Computed values

According to PBEsol, Si: the Si(001) surface with 2 P and 2 H added, structure 7165ab has an energy difference ΔE with respect to the starting configuration of 1.15 eV.